BaSrCeSnO6 (Pmmm)
functional: PBEsol
remark: doubtful
direction-averaged hole mass mh (harmonic mean): 0.902 m_0

NbVO₄ (#113)
functional: LDA
calculated band gap: 0.00 eV

SrYCoO4 (I4mm), (100) surface, 5.5 Å film
functional: r2SCAN+rVV10
remark: doubtful: it includes the strain energy of another functional's geometry
specific surface energy: 1.80 J m⁻²

AuPd₂ (#63)
functional: EAM (force field)
atomic volume: 15.5 Å^3/atom